First-principles data

According to DFT-r2SCAN, cleavage on the (10-11) plane of TaN in P-6m2 (WC-type structure, cut between atomic planes 1.59 Å apart, with Ta outermost on one side and N on the other) (remark: r2SCAN probably overstates the clean faces' magnetism) has a traction (at a rigid opening of 0.15 Å) of 35.3 GPa, a traction (at a rigid opening of 0.3 Å) of 53.6 GPa, a traction (at a rigid opening of 0.45 Å) of 60.9 GPa, a traction (at a rigid opening of 0.54 Å) of 61.9 GPa, a traction (at a rigid opening of 0.6 Å) of 61.6 GPa and a traction (at a rigid opening of 0.8 Å) of 55.3 GPa.
According to optB88-vdW//rev-vdW-DF2, the surface step Co(CH2CHCH2)(CO)3(ads) → Co(CH2CHCH2)(CO)2(ads) + CO(ads) on Co/Si-terminated CoSi(100) with a preadsorbed N(CH3)2 coverage of 2.6 nm⁻² (1.56 nm² cell) (remark: the same calculation in rev-vdW-DF2 missed its lab check on clean surfaces' barriers; an adsorbed state may be short-lived) has an activation barrier from the adsorbed reactant of 0.12 eV.
At the r²SCAN ΔSCF on r²SCAN+rVV10 geometries level, an N atom (bonded to 2 H and C, and to Si of the surface) of intact adsorbed BuNH2 on amorphous SiO2 with 4.1 F per nm² (coverage 0.69 per nm²) (remark: not checked against measurements; one small patch, and a learned potential made the glass; the surface is metastable, as it has a lower form) shows a core-level N 1s binding-energy shift (relative to N bonded to 2 H and C in gaseous BuNH2) of 2.54 eV, an initial-state part of the N 1s shift (relative to N bonded to 2 H and C in gaseous BuNH2) of 3.84 eV and a final-state (screening) part of the N 1s shift (relative to N bonded to 2 H and C in gaseous BuNH2) of -1.30 eV.
At the binary-encounter-Bethe (BEB) theory on G0W0 levels//ωB97X-D3(BJ) level, gaseous TiCp2Cl (name: chlorobis(cyclopentadienyl)titanium) (remark: not checked against measurements) shows a total electron-impact ionization cross section at 50 eV of 30.3 Å², a total electron-impact ionization cross section at 70 eV of 31.7 Å², a total electron-impact ionization cross section at 100 eV of 30.6 Å², a total electron-impact ionization cross section at 200 eV of 24.0 Å², a total electron-impact ionization cross section at 500 eV of 14.0 Å² and a total electron-impact ionization cross section at 1000 eV of 8.48 Å².